Compound  Case  Theory  Remark  ⁷⁷Se isotropic hyperfine constant a_iso [MHz]  ⁷⁷Se dipolar hyperfine constant T (A∥ = A_iso + 2T) [MHz]
ZB gallium arsenide  defect pair of substitutional N on the As site and substitutional Se on the As site, charge 0, spin 1/2, about Cs symmetry, nucleus: Se with 4 Ga at 2.53 to 2.70 Å, part of the defect, 2.7 Å from the atom with the most spin  PBEsol on HSE06 geometries  this charge is never the stable one; the cell is far too small for this state; rough, as it's sensitive to the k-mesh; the isotropic part lacks core polarization; in a test radical the isotropic part was over 25% off the all-electron value  16.1  5.22